alpha-quartz SiO2 (P3221), Ge on Si's site next to N on O's site, in its lowest form at each charge; DFT-HSE06 (remark: the supercell may bias an open shell's anisotropy; not checked against measurements); P_min (q = +1, EF at VBM), lowest principal value of the elastic dipole tensor Pij (P > 0 for expansion) -1.0 eV; intermediate principal value of the force dipole tensor (elastic dipole, positive for dilation of the crystal) in the +1 charge state, EF at the valence band top 1.4 eV; largest elastic dipole eigenvalue at charge +1, Fermi energy at the valence-band maximum (positive if the lattice expands) 2.2 eV